Within r2SCAN+rVV10, La4Sb2Te (I-42d, no. 122) is found to have an elongation of the equilibrium morphology of 1, a flatness of the equilibrium crystal shape of 1.027, an average surface energy γ_avg of the Wulff particle of 1.00 J/m2, a formation energy of a 5 nm nanoparticle of -1.173 eV/atom and a sphericity (Wulff construction) of 0.98. Within r²SCAN, the (100) surface of cubic BaNbO3 is found to have an E_ad of H using r²SCAN of -0.41 eV, an OH adsorption energy (r2SCAN) of -1.819 eV and a r2SCAN adsorption energy of H relative to that of OH of 1.41 eV. Within r²SCAN, YFe2B6 (Immm, no. 71) is found to have a net magnetic moment μ of 0.00 μB/atom. Ca2Ti3O8 (C2/m, no. 12) was studied in r²SCAN, where its formation energy of the most stable exchange antisite pair equals 2.45 eV. Within HSE06, talc (Mg3Si4O10(OH)2) (P-1, no. 2) is found to have a calculated bandgap energy of 7.30 eV. Sr4FeRh2O9 (P321, no. 150) was studied in r²SCAN, where its bulk elastic modulus equals 119 GPa. Interstitial Na in ZnTa2O6 (zinc tantalate) (Pbcn, no. 60) was studied in r2SCAN, against HSE06's band edges, where its donor transition level below the conduction band minimum equals 0.29 eV and its deepest defect level measured from the nearest band edge equals 0.29 eV. Within r²SCAN, La2Ni4GaSi3 (P4mm, no. 99) is found to have a shear modulus G of 52 GPa and a Young's modulus E of 136 GPa. Within r²SCAN, Mg3MnTe4 (P-4m2, no. 115) is found to have a shear modulus G of 13 GPa and a Young's modulus E of 36 GPa. When Pd2Ge (P-62m) is measured, the density is 10.69 g/cm³ (Fe2P type, X-ray density). Within r²SCAN, Fe2P-type Pd2Ge is found to have a volumetric mass density of 10.50 g/cm3, a ΔE vs. competing phases of -65 meV atom⁻¹, a cohesive energy (E_coh) of 4.55 eV/atom and a DOS(E_F) of 0.21 per eV per atom. Hf2Zr2Co2In5 (Pbam, no. 55) was studied in r²SCAN, where its cell volume per atom equals 19.8 Å^3/atom. TaIrSi (Pnma, no. 62) was studied in r²SCAN, where its bulk elastic modulus equals 279 GPa.